{"compound": "tetragonal Ge2NiPd2V(001) surface", "space_group": "#115", "system": "film 6.6 angstroms in thickness", "method": "PBEsol", "density of states within about 0.2 eV of the Fermi level [states/eV per atom]": 0.746, "spin polarisation near the Fermi level [%]": 25.98, "largest spin moment on one atom [μB]": 1.298}
{"compound": "orthorhombic Cu3PtY4", "space_group": "#25", "method": "HSE06", "volume [Å³ per atom]": 22}
{"compound": "MgHg2Zn2S5", "space_group": "R3m", "system": "neutral O interstitial, 30-atom cell, from the pure elements", "method": "WC", "remark": "doubtful: it includes the strain energy of another functional's geometry", "formation energy [eV]": -0.6}
{"compound": "hexagonal B2Ta", "method": "r2SCAN", "lattice constant a [Å]": 3.091, "lattice constant c [Å]": 3.304, "density [g/cm³]": 12.30, "mean distance to the nearest neighbour [Å]": 2.000, "shortest distance between two atoms [Å]": 1.785, "measured": "a = 3.09, c = 3.24 Å (C32), density 12.58 g/cm³"}
{"compound": "A15 Cr3Ir", "method": "r²SCAN+SOC", "density of states within about 0.4 eV of the Fermi level [states/eV per atom]": 1.293}
{"compound": "SrNiCu2", "space_group": "R-3m", "system": "(11-20) surface, 8.2 Å film", "method": "PBEsol", "surface energy [J/m²]": 1.2}
{"compound": "triclinic ordered Sn0.5Ge0.5Se0.125S0.875", "space_group": "#1", "method": "optB88-vdW", "computed band gap [eV]": 1.1}
{"compound": "orthorhombic Ca4N2Se", "space_group": "#63", "system": "Br_Se center, on 1 of 4 sublattice sites", "method": "r2SCAN", "net spin moment of the cell [μB]": 0.928, "largest spin moment on one atom [μB]": 0.079}
{"compound": "tetragonal InMgPd14", "space_group": "#123", "method": "r2SCAN", "lattice constant a [Å]": 5.546, "lattice constant c [Å]": 7.928}
{"compound": "orthorhombic B6CaCr2", "space_group": "#71", "method": "LDA", "density of states within about 0.4 eV of the Fermi level [states/eV per atom]": 0.439}
{"compound": "Mg5Y", "system": "(101) film, thickness ≈ 13 Å, indexed as {301} in the underlying tetragonal cell, Ag substituted for the outermost Mg", "method": "MGGAC", "computed band gap [eV]": 0.0}
{"compound": "cubic AlCuMnPt(110) surface", "space_group": "#216", "system": "film 10.6 angstroms in thickness", "method": "LDA", "remark": "doubtful: it includes the strain energy of another functional's geometry", "surface energy [J/m²]": 1.8}